Computed values

zinc-blende MgSe, +3% biaxial strain in (001), no Poisson relaxation | DFT (PBEsol) | static relative permittivity 7.7
AlPO4 [P21], (001)-plane biaxial strain: -1.2% | PET-OMat-S (machine-learned potential) | energy difference ΔE with respect to the unstrained lattice 0.498 meV/atom | half-trace of the in-plane stress tensor (compression negative) -0.409 GPa
orthorhombic NbKO3, [001]–[100] shear strain: +3.38% | r2SCAN+D3(BJ)-ATM | lowest zone-center optical phonon frequency (negative if imaginary) 157.3 1/cm | average ε∞ 4.892 | long-wavelength index of refraction (isotropic average) 2.212 [measured: unstrained NbKO3 (Amm2): electronic permittivity = 4.69, refractive index = 2.33 (at 633 nm)]
Mg2Si2PSbAs2 [C2], (001)-plane biaxial strain: +1.5% | DFT (PBEsol) | energy difference ΔE with respect to the unstrained lattice 3.355 meV/atom | half-trace of the in-plane stress tensor (compression negative) 1.476 GPa